Crystal & Symmetry & Theory & Calculated bandgap energy [eV] \\
\hline
Rb$_{5}$Li$_{6}$B$_{11}$O$_{22}$ & C2, #5 & r²SCAN+D4 & 5.05 \\